Simulation summary

ZrTi₃N₄ in #221 by r2SCAN -> energy of the highest-frequency phonon mode 90 meV
La₅Ru₃Ga₂ in #199 by r2SCAN -> energy of the highest-frequency phonon mode 23 meV
Bi-IV by PBEsol with spin–orbit coupling -> energy of the highest-frequency phonon mode 10 meV
D022 TaPd3 in I4/mmm by PBEsol with spin–orbit coupling -> energy of the highest-frequency phonon mode 29 meV
TiTaB2 in Amm2 by PBEsol with spin–orbit coupling -> energy of the highest-frequency phonon mode 90 meV
MgAg₂Zn in #225 by r2SCAN -> energy of the highest-frequency phonon mode 31 meV
Mg₂Pt₅B in #107 by PBEsol with spin–orbit coupling -> energy of the highest-frequency phonon mode 88 meV
ZrP2 in Pnma by r2SCAN -> energy of the highest-frequency phonon mode 50 meV
Ba₄Nb₁₄O₂₃ in #65 by PBEsol -> energy of the highest-frequency phonon mode 87 meV
V₂GaC MAX phase by r2SCAN -> energy of the highest-frequency phonon mode 89 meV
Sr₂Pd₄Ga₃Al in #115 by r2SCAN -> energy of the highest-frequency phonon mode 31 meV
Zr₆N in #162 by r2SCAN -> energy of the highest-frequency phonon mode 60 meV
BaIrCuAl₅ in #44 by r2SCAN -> energy of the highest-frequency phonon mode 53 meV
L12 ScPt3 in Pm-3m by r2SCAN -> energy of the highest-frequency phonon mode 33 meV
Sr₃Pd₂P₄ in #12 by r2SCAN -> energy of the highest-frequency phonon mode 47 meV
pyrite-type PdSb₂ by PBEsol with spin–orbit coupling -> energy of the highest-frequency phonon mode 24 meV
TiNbP in #62 by r2SCAN -> energy of the highest-frequency phonon mode 57 meV
KHg2-type SrAl₂ by r2SCAN -> energy of the highest-frequency phonon mode 38 meV
cristobalite-like GeSe2 in I-42d, holes by PBEsol on HSE06 bands with spin–orbit coupling -> energy of the highest-frequency phonon mode 39 meV
La₇Ni₃ in #186 by r2SCAN -> energy of the highest-frequency phonon mode 17 meV
LaRh₃Si₂ in #74 by r2SCAN -> energy of the highest-frequency phonon mode 55 meV
Hf₂Pd in #139 by r2SCAN -> energy of the highest-frequency phonon mode 22 meV
SmZn₂ in #74 by r2SCAN -> energy of the highest-frequency phonon mode 24 meV
rock salt TaC by PBEsol with spin–orbit coupling -> energy of the highest-frequency phonon mode 85 meV
SmAuAl in #62 by r2SCAN -> energy of the highest-frequency phonon mode 35 meV
PbS in #62, holes by PBEsol on HSE06 bands with spin–orbit coupling -> energy of the highest-frequency phonon mode 31 meV
B1 CaO, conduction electrons by PBEsol on HSE06 bands -> energy of the highest-frequency phonon mode 71 meV
InAl3P4 in P-43m, electrons by PBEsol on HSE06 bands with spin–orbit coupling -> energy of the highest-frequency phonon mode 58 meV
Rh₂Ga₉ in #7 by PBEsol -> energy of the highest-frequency phonon mode 35 meV
Nb₁₀Ge₇ in #162 by r2SCAN -> energy of the highest-frequency phonon mode 39 meV
epsilon-Cu₃Sn in #59 by r2SCAN -> energy of the highest-frequency phonon mode 28 meV
Ti₃TaN₄ in #221 by r2SCAN -> energy of the highest-frequency phonon mode 81 meV